DFT results

According to GGA-PBEsol, Hf4C3N [Pm-3m] has a D(E) averaged from about 0.2 eV below to about 0.2 eV above EF of 0.179 states/eV per atom.

At the GGA-PBE level, Bi2RuFeO6 [R3] (-4.5% biaxial strain in the (0001) plane) shows a D(E) averaged from about 0.2 eV below to about 0.2 eV above EF of 0.620 states/eV per atom, a maximum spin magnetic moment on a single atom of 3.660 μ_B, an elastic strain energy of 35.71 meV per atom and an average in-plane stress (tensile positive) of -9.716 GPa.

According to GGA-PBEsol, ordered HgTe0.6S0.4 [I4/mmm] has a D(E) averaged from about 0.2 eV below to about 0.2 eV above EF of 0.461 states/eV per atom.

At the GGA-PBEsol level, Co5Re3 [Pmm2] (+2.4% equibiaxial strain in (010)) shows a D(E) averaged from about 0.2 eV below to about 0.2 eV above EF of 1.045 states/eV per atom, a degree of spin polarisation around EF of -19.67 %, a maximum spin magnetic moment on a single atom of 1.359 μ_B and an average in-plane stress (tensile positive) of 12.08 GPa.

According to PW91, a sheet of MoTaSe4 has a D(E) averaged from about 0.2 eV below to about 0.2 eV above EF of 0.580 states/eV per atom.

At the r²SCAN level, TaTiN2 [R-3m] shows a D(E) averaged from about 0.2 eV below to about 0.2 eV above EF of 0.412 states/eV per atom and a mean carrier speed at the Fermi energy of 8.182 10⁵ m/s.

At the GGA-PBE level, a free-standing 2D crystal of YCI (uniaxially strained by +3% along a shortest lattice vector, transverse dimensions unchanged) shows a D(E) averaged from about 0.2 eV below to about 0.2 eV above EF of 0.291 states/eV per atom, an elastic strain energy of 5.972 meV per atom and a σ2D (uniaxial, tensile positive) of 2.658 N/m.

According to GGA-PBE, Ru2TaTi [P4/mmm] (lattice parameters set to TiWRu2 values) has a D(E) averaged from about 0.2 eV below to about 0.2 eV above EF of 0.769 states/eV per atom and a mean carrier speed at the Fermi energy of 4.181 10⁵ m/s.